PBEsol run on orthorhombic TiVO4 in Cmmm, orthorhombic, 1/1 superlattice finished: average distance from Ti to its 6 nearest neighbors = 1.951 Å